DFT results

C18H12O14Yb2 (space group P-1)
functional: r2SCAN+rVV10
hole mass 14° off [111̄]: 18 m_e
hole mass 13° off [11̄0]: 21 m_e

RbTlBe₂F₈ (space group No. 12)
functional: DFT-r2SCAN
hole mass 8° off [101̄]: 7.8 m_e
m*_h,b: 20 m_e
hole mass 10° off [101]: 32 m_e

Ra₃ThS₇ (space group No. 44)
functional: r2SCAN+rVV10
m*_h,a: 1.3 m_e
m*_h,b: 1.8 m_e
effective mass of holes in the c direction: 7.2 m_e

LiMg₂ReH₆ (space group No. 166)
functional: DFT-r2SCAN
effective mass of holes in the a–b plane: 2.0 m_e